DFT results

According to rev-vdW-DF2, the reaction Mo(NH3)Cl4* → Mo(HCl)(NH2)Cl3* on Mo/N-terminated β-Mo2N(001) has a N-H bond length in the transition state (breaking bond) of 1.60 Å, a Cl···H distance in the TS geometry (bond making) of 1.41 Å, an imaginary frequency of the transition state (magnitude, rigid slab) of 204 cm⁻¹, a q_ads(TS), net Bader charge of -1.11 e and a ΔE_ZPE‡ for the forward reaction of -0.17 eV.

At the rev-vdW-DF2 level, the reaction Ti(NH2)(Cp)* → TiCp(NH)* + H* on N/Ti-terminated TiN(100) shows a N-H bond length in the transition state (breaking bond) of 1.40 Å, an imaginary frequency of the transition state (magnitude, rigid slab) of 1403 cm⁻¹, a q_ads(TS), net Bader charge of 0.19 e and a ΔE_ZPE‡ for the forward reaction of -0.15 eV.